First-principles data

the (552)[1-10] symmetric tilt grain boundary in β-Sn by r2SCAN meta-GGA (remark: this method missed its lab check; r2SCAN puts another bulk phase lower; may depend on the cell's size; the boundary is a wide layer) => grain boundary energy per unit area 0.277 J/m^2, grain boundary excess volume per unit area 0.26 Å
hexagonal GaN, tin–hydrogen defect pair (Sn_Ga–Hᵢ), charge 0, Cs symmetry, local vibrational mode: the 2nd highest of 3 by r2SCAN meta-GGA => Δω_harm (H→D at the defect) -349.5 cm⁻¹, ratio of harmonic wavenumbers before and after replacing the H atom in the defect with deuterium 1.366
3C-SiC (F4̄3m), fluorine substitutional on carbon, 3C polytype, charge +2, spin 1/2, about C3v symmetry, nucleus: C with 4 Si at 1.87 to 1.89 Å, 4.53 Å from the atom with the most spin, mean of 3 alike by DD-PBE0 on HSE06 geometries (remark: probably depends on the cell's size) => isotropic ¹³C hyperfine coupling constant 16.2 MHz, ¹³C anisotropic hyperfine parameter b (A∥ = a + 2b) 0.24 MHz, net spin within the atom's Voronoi cell 0.005 electrons
aqueous cleavage of the Si-O bond of Si(OSiH3)2(CH3)-OSiH3 (a cluster model of a low-k organosilicate) by water (helped by H2PO4⁻), 3 further explicit waters, etchant at 1 mol/L, associative path by LC-ωPBE-D3(BJ)/SMD//B3LYP-D4 (remark: this method missed its lab check) => ΔG_RC relative to isolated reactants (T = 25 °C) 22.2 kJ mol⁻¹, ΔG_TS1 relative to the sum of the isolated reactants (Si–O bond making, T = 25 °C) 81.1 kJ mol⁻¹, G_rel of the 1st intermediate (adduct, T = 25 °C, referenced to separated reactants) 73.0 kJ mol⁻¹, second-intermediate free energy referenced to the free reactants (adduct, 25 °C) 79.8 kJ mol⁻¹, Gibbs free energy of TS3 (Si-O bond cleavage and H transfer) relative to the separated reactants at 25 °C 80.5 kJ mol⁻¹, Gibbs free energy change from the separated reactants to the product complex at 25 °C 28.7 kJ mol⁻¹
nucleophilic cleavage by F⁻ of the Si–N bond in the Si(NH₂)F₂-NHSiH₃ cluster model of Si3N4 in aqueous media, 3 further explicit waters, etchant at 1 mol/L, associative path by ωB97M-V/C-PCM//B3LYP-D4 (remark: this method missed its lab check; in ωB97M-V/SMD it lies below a neighboring minimum, so is no barrier from that side) => Gibbs free energy of TS5 (H transfer) relative to the separated reactants at 25 °C 3.4 kJ mol⁻¹
clean (001) surface of C54-type TiSi₂, Mo(CO)6 adsorbed, 1.57 nm² cell by rev-vdW-DF2//r²SCAN+rVV10 (remark: not checked against measurements; includes a rearrangement of the surface; the adsorbed molecule has a nearly broken bond; the slab has a lower form) => non-dissociative adsorption energy (negative if bound) -2.85 eV
CH₃CHCH_ads → CH₂CHCH_ads + H_ads on silicon-terminated NiSi₂(111) by rev-vdW-DF2 (remark: this method missed its lab check) => activation energy from the adsorbed reactant 1.08 eV
isolated system of one neutral scandium atom and one neutral thallium atom, lowest electronic state found, relative to the separate atoms by scalar-relativistic MP2 (remark: not checked against measurements; lacks spin-orbit coupling, which matters here) => interaction potential at an internuclear distance of 1.8 Å 8.462 eV, interaction potential at an internuclear distance of 2.2 Å 1.479 eV, interaction potential at an internuclear distance of 2.4 Å 0.264 eV, interaction potential at an internuclear distance of 2.6 Å -0.243 eV
atomic Cl adsorbed on amorphous Si2N2O with 1.7 NH2, 3.4 OH and 3.4 NH per nm², coverage 0.85 per nm² by r²SCAN+rVV10 (remark: one small patch, and a learned potential made the glass; the surface is metastable, as it has a lower form) => E_def(surface) 0.26 eV, interaction energy of the deformed adsorbate and surface -1.58 eV, E_c^nl contribution to E_ads -0.15 eV, change in zero-point energy upon adsorption 0.02 eV, highest harmonic ν̃ of the adsorbate 158 cm⁻¹
Σ33 symmetric tilt boundary with boundary plane (441) and tilt axis [11̄0] in CsCl-structured RhAl by RPBE (remark: not checked against measurements) => W_sep 2.30 J/m^2
amorphous In-Ga-Zn oxide (In:Ga:Zn = 5:1:6), O atom (bonded to 2 In and 2 Zn; 3.57 Å from the defect) at interstitial H (charge -1; as H on metal; nearest metals Ga at 1.6 Å, Ga at 2.4 Å, Zn at 2.4 Å, Zn at 2.9 Å and In at 3.2 Å) by r2SCAN meta-GGA (remark: such values missed their lab check; a learned potential made the glass; usually not the lowest form at this charge) => ¹⁷O quadrupolar coupling constant C_Q -2.97 MHz, quadrupolar asymmetry 0.19
amorphous form of InGaZnO₄, O atom (bonded to 3 In and 1 Zn; 2.81 Å from the defect) at an O vacancy holding two H (charge 0; as two H on metals; the missing O was bonded to 3 In and 1 Zn; nearest metals In at 1.8 Å, Zn at 2.0 Å, In at 2.2 Å, In at 2.6 Å and Ga at 3.5 Å) by LAK on r²SCAN geometries (remark: such values missed their lab check; a learned potential made the glass; includes a lasting rearrangement of the glass; the sign means little, as η is near 1) => ¹⁷O quadrupolar coupling constant C_Q -2.14 MHz
the reaction Al(acac)* → Al* + acac* on Al-terminated θ-CuAl2(001) precovered with 10.9 O per nm², 1.46 nm² cell, acac: acetylacetonate by harmonic transition-state theory on RPBE//rev-vdW-DF2 (remark: the surface itself rearranges; the layer rearranges into a lower form than its reference; the layer has a lower arrangement that the search missed; the saddle has no imaginary mode on a rigid slab; counts from the reactant's rearranged layer; the top may be too high, as its layer is in a higher form than the reactant's; may include a further rebuilding of the surface; the barrier may be too low, as DFT didn't follow the whole path) => log₁₀ of the forward rate constant k_f (s⁻¹) at 200 °C -15.7, log₁₀ of the forward rate constant k_f (s⁻¹) at 300 °C -10.7, log₁₀ of the forward rate constant k_f (s⁻¹) at 400 °C -7.2
missing oxygen atom near the interface of o-Hf₀.₅Zr₀.₅O₂(100) on a-SiO₂, 3.0 Å into the orthorhombic Hf0.5Zr0.5O2 from interface 2, at a site bonded to 2 Hf + 1 Zr by r2SCAN meta-GGA (remark: one site in one model; not converged with the cell's size; the same calculation in HSE06 missed its lab check) => CTL (+1/0) relative to the o-Hf₀.₅Zr₀.₅O₂ VBM 3.85 eV
Os (P63/mmc), O trapped at a vacancy, O next to 3 Os, including the vacancy's formation, O taken from H2O with release of H2 by RPBE on rescaled r²SCAN geometries (remark: not checked against measurements) => heat of solution without zero-point correction 4.94 eV, solution energy with zero-point vibrational energy (ZPVE) evaluated at the r2SCAN level 4.74 eV
α-PbO₂-like TiO₂ with 1 Ti → Sr and 1 O vacancy per 8-formula-unit cell, lowest arrangement found, stress-free by r²SCAN+rVV10 (remark: this method missed its lab check; the α-PbO2-type cell is probably only metastable; the α-PbO2-type cell is partly reconstructed; these methods wrongly put other TiO2 phases below rutile; the α-PbO2-type cell's phonons weren't tested) => relative phase energy E − E(rutile) -85.2 meV per formula unit
SiO₂-covered Si(001) (model #4), O atom (bonded to 1 H at 0.96 Å and 1 Si at 1.61 Å with an angle of 120°; 3.3 Å into the amorphous SiO2 from the interface) in a stack by HSE06 ΔSCF (remark: atoms' shifts narrowly missed their lab check; one small model of the interface) => O 1s binding energy shift relative to the average inside the amorphous SiO₂ 0.12 eV
initially clean monoclinic ZrO₂(1̄11) with 0.8 × 10¹⁴ O atoms per cm² replaced, each by 2 F atoms, reaction O(surface) + 2 HF(g) → 2 F(surface) + H2O(g), 1.33 nm² cell by r²SCAN+rVV10 (remark: not checked against measurements) => avg. reaction energy, zero to current coverage -2.67 eV
alpha-Ti₃AlC₂, (0001) top surface, current in that plane and perpendicular to [11-20], single crystal with fully diffuse surfaces by r²SCAN + a Boltzmann size-effect model (remark: not checked against measurements; its bulk resistivity comes from a calculation that missed its lab check) => thin-film resistivity at 295 K and 5 nm thickness 17.5 uOhm cm, thin-film resistivity at 295 K and 10 nm thickness 14.8 uOhm cm, thin-film resistivity at 295 K and 20 nm thickness 13.4 uOhm cm
cleavage of SiHN(CH₃)₂* into N(CH₃)₂* and SiH* on MnP-type RhSi(011) terminated by Si (axis convention b < a < c) by optB88-vdW//rev-vdW-DF2 (remark: not checked against measurements) => reaction energy at infinite separation of the adsorbed species 0.54 eV
tetragonal (P42/nmc) Hf0.25Zr0.75O2 with Gd on 12.5% of the cation sites and compensating vacancies on 3.12% of the O sites, stress-free, one quasi-random Zr21Hf7Gd4O62 cell by GGA-PBEsol (remark: the same calculation in r2SCAN+rVV10 missed its lab check; the tetragonal cell is distorted, and is tetragonal only on average) => mean static relative permittivity at constant strain 35.6, smallest principal value of ε_r^S (static) 30.3, intermediate principal static dielectric constant at constant strain 36.6, largest eigenvalue of the static dielectric tensor at fixed strain 39.8
the first intermediate in the aqueous cleavage of the Si-N bond of Si(NHSiH3)3-NH2 (a cluster model of silicon nitride) by OH⁻, 3 further explicit waters, etchant at 1 mol/L, associative path; at this point: adduct by ωB97M-V/SMD//B3LYP-D4 => Si-N Wiberg bond order (bond to the leaving group) 0.69, q_IAO(central Si) 1.68 e, IAO charge q(N) of the leaving atom -0.99 e, WBI(Si–O, new bond) 0.46
a single O adatom on Ag(111) by transition-state theory on RPBE with r²SCAN+rVV10's prefactor (remark: the same calculation in r2SCAN+rVV10 missed its lab check on barriers) => hop frequency per pathway in the easiest direction at 25 °C 5.9e+07 s⁻¹, hop frequency per pathway in the easiest direction at 100 °C 6.3e+08 s⁻¹, hop frequency per pathway in the easiest direction at 250 °C 9.2e+09 s⁻¹, hop frequency per pathway in the easiest direction at 400 °C 4.1e+10 s⁻¹
a-InGaZnO (In:Ga:Zn = 4:2:3), O atom (bonded to 1 In and 2 Zn; to 1 In and 3 Zn without the defect; 2.32 Å from the defect) at an O vacancy (charge +2; the missing O was bonded to 2 In, 1 Ga and 1 Zn; nearest metals Zn at 1.8 Å, Ga at 2.5 Å, In at 2.6 Å, In at 2.7 Å and Zn at 3.5 Å) by r2SCAN meta-GGA (remark: not checked against measurements; a learned potential made the glass; the structure isn't a minimum in HSE06; without the cell's charged background, about 0.2 eV higher per unit of positive charge; with the core hole its sign may differ) => ΔE_B(O 1s, initial state) with respect to the pristine-film O average -0.07 eV, initial-state O 1s core-level binding energy shift relative to the same atom in the defect-free structure 0.22 eV